Sc3RhIr2 (P4/mmm, No. 123) was studied in DFT-r2SCAN, where its n(Sc 3d) per atom summed over filled states equals 1.8, its occupied Sc 3d band center relative to the Fermi level equals -3.01 eV, its n(Rh 4d) per atom summed over filled states equals 8.4, its occupied Rh 4d band center relative to the Fermi level equals -2.96 eV, its n(Ir 5d) per atom summed over filled states equals 8.1 and its occupied Ir 5d band center relative to the Fermi level equals -3.23 eV.

SrInPuCl6 (P-31c, No. 163) was studied in r2SCAN+U, where its n(Cl 3p) per atom summed over filled states equals 5.5 and its chlorine 3p band centre (filled states only, valence band top at zero) equals -2.73 eV.

CsRbGeTeS2 (C2/m, No. 12) was studied in r2SCAN+rVV10, where its n(Ge 4p) per atom summed over filled states equals 2.3, its n(Te 5s) per atom summed over filled states equals 1.8, its tellurium 5s band centre (filled states only, valence band top at zero) equals -9.74 eV, its n(Te 5p) per atom summed over filled states equals 4.8, its tellurium 5p band centre (filled states only, valence band top at zero) equals -0.92 eV and its n(S 3p) per atom summed over filled states equals 4.8.

La2Mo2O7 (Pnnm) was studied in r2SCAN+U, where its n(O 2p) per atom summed over filled states equals 4.8 and its oxygen 2p band centre (filled states only, valence band top at zero) equals -3.62 eV.